r2SCAN gives Zr4PdAg [Cmmm] an interband part of Im ε(ω) at a photon energy of 3 eV of 14 and an interband part of Im ε(ω) at a photon energy of 5 eV of 9.0.
r2SCAN predicts that Sc2Pt4AlGe [Amm2] has an interband part of Im ε(ω) at a photon energy of 0.5 eV of 27, an interband part of Im ε(ω) at a photon energy of 0.75 eV of 18, an interband part of Im ε(ω) at a photon energy of 1 eV of 14, an interband part of Im ε(ω) at a photon energy of 1.25 eV of 17, an interband part of Im ε(ω) at a photon energy of 1.5 eV of 21 and an interband part of Im ε(ω) at a photon energy of 2 eV of 21.
r2SCAN gives Sr2Al7Si [P-4m2] an interband part of Im ε(ω) at a photon energy of 0.5 eV of 29, an interband part of Im ε(ω) at a photon energy of 0.75 eV of 26, an interband part of Im ε(ω) at a photon energy of 1 eV of 19, an interband part of Im ε(ω) at a photon energy of 1.25 eV of 23, an interband part of Im ε(ω) at a photon energy of 1.5 eV of 25 and an interband part of Im ε(ω) at a photon energy of 2 eV of 30.
r2SCAN gives Sr2LaPd2 [P4/mbm] an interband part of Im ε(ω) at a photon energy of 0.5 eV of 44, an interband part of Im ε(ω) at a photon energy of 0.75 eV of 34, an interband part of Im ε(ω) at a photon energy of 1 eV of 30, an interband part of Im ε(ω) at a photon energy of 1.25 eV of 25, an interband part of Im ε(ω) at a photon energy of 1.5 eV of 17 and an interband part of Im ε(ω) at a photon energy of 2 eV of 15.